compound; space group; system; functional; result
Mg₂CdZnS₄ (magnesium cadmium zinc sulfide); I4̄2m, tetragonal; substitutional Al on the Zn site, Δμ at the growth limit of lowest defect ΔH_f; r2SCAN with HSE06 band edges; formation energy with Fermi level in mid gap -0.59 eV
rhombohedral cobalt zirconium hexafluoride; -; (011̄2) surface, a half-occupied layer of F termination above 2 F and CoZr; r2SCAN+U; surface energy 0.39 J/m²
SrHfSi₃O₉; P6̄c2, hexagonal; H interstitial, Δμ at the growth limit of lowest defect ΔH_f; r2SCAN with HSE06 band edges; formation energy with Fermi level in mid gap 1.14 eV
perovskite-type PrRh₃B; -; (1 0 0) surface, Rh₂B termination above PrRh and, on the other side, PrRh termination above Rh₂B; r2SCAN; "mean surface energy 2.01 J/m²; mean tensile surface stress averaged over directions 1.9 N/m"